Calculated properties

monoclinic AgIn₄Bi (C2/m); r2SCAN; DOS at EF with SOC 0.37 per eV per atom